## ordered In0.75Ga0.25S (space group #8)
MACE-MPA-0+D3(BJ) (machine-learned potential) results
polycrystalline shear modulus in the Voigt-Reuss-Hill approximation: 21.27 GPa
aggregate Young's modulus Y (VRH): 52.52 GPa
maximum zone-centre vibrational frequency of the computational cell: 319.5 cm⁻¹
ΔH_mix relative to GaS (R-3m) and InS (R-3m): 20.46 meV per atom
ν_VRH: 0.235

## magnesium yttrium copper phosphide MgYCuP2 (space group #156), (11-20) facet, 16.0 Å thick
rVV10 results
EA: 3.50 eV

## DyCu4In intermetallic (space group #216), tin-on-indium substitution, sublattice concentration 1/4
DFT-PBEsol results
a-axis lattice constant: 7.138 Å
average nearest-neighbor distance at the 16-coordinate dopant site: 3.005 Å
change in cell volume per atom: 0.405 %

## Hf3TaMn4 intermetallic (space group #123)
DFT-PBEsol results
remark: without LO-TO splitting
highest phonon wavenumber at q = 0 (without LO–TO splitting): 264 cm⁻¹